First-principles data

Formula & Symmetry & System & Method & Remark & Result \\
\hline
MgSnP & P4/nmm & (100)-oriented surface, 13.1 Å film & r2SCAN & - & average nearest-neighbor distance 2.511 Å; slab thickness d between the centres of the outermost atoms 11.27 Å; minimum interatomic distance 2.442 Å \\
L12 TiIr3 & Pm-3m & Pd_{Ir} defect, 1 in 24 & r2SCAN & - & substitution energy 0.4 eV \\
Pt2Au3 & R-3m & (10-11) surface, 9.8 Å film & SG4 & doubtful: it includes the strain energy of another functional's geometry & γ_surf 1.6 J m-2 \\
BaGe7As10P2 & P-1 & - & HSE06 & - & calculated energy band gap 1.2 eV \\